With r2SCAN+rVV10, we obtain for the reaction O-H* + GaMe3 → O-GaMe2* + CH4 (first ligand exchange) on hydroxylated α-Al2O3(0001), with 5.1 terminal OH and 5.1 bridging OH per nm² (cell area 1.37 nm²) a zero-point correction to the activation barrier (from the adsorbed state) of -0.10 eV, a zero-point correction to the transition-state energy (relative to the separated reactants) of -0.02 eV, a zero-point correction to the adsorption energy before reaction of 0.08 eV and a zero-point correction to the reaction energy (from the separated reactants to the separated products) of 0.05 eV.
With r2SCAN+rVV10, we obtain for the reaction B(CH3)3(g) → B(CH3)2* + CH3* (dissociative adsorption) at the two atoms of one dimer (bare C and bare C) on otherwise H-covered diamond(001)-2×1 (1.01 nm² cell) a zero-point correction to the activation barrier (from the adsorbed state) of 0.04 eV, a zero-point correction to the transition-state energy (relative to the separated reactants) of 0.08 eV, a zero-point correction to the adsorption energy before reaction of 0.04 eV and a zero-point correction to the reaction energy (from the separated reactants to the product) of 0.19 eV.
Calculations on the etch step *RuO2 + *F → RuO2F(g) (the Ru is an adatom, and takes F from the terrace) on Ru(10-10) with 1.1×10¹⁴ F/cm² on its terrace (0.92 nm² supercell) with r2SCAN+rVV10 (remark: its electronic state is in doubt; r2SCAN+rVV10's magnetism here may be an artefact) yield a zero-point correction to the activation barrier of 0.00 eV.
Calculations on the reaction AlCH3(g) + H* → AlH(CH3)* (insertion in a surface bond) at a surface Si atom on H-terminated 4H-SiC(11-20) (cell area 1.07 nm²) with r2SCAN+rVV10 yield a zero-point correction to the activation barrier (from the adsorbed state) of 0.00 eV, a zero-point correction to the transition-state energy (relative to the separated reactants) of 0.02 eV, a zero-point correction to the adsorption energy before reaction of 0.02 eV and a zero-point correction to the reaction energy (from the separated reactants to the product) of 0.03 eV.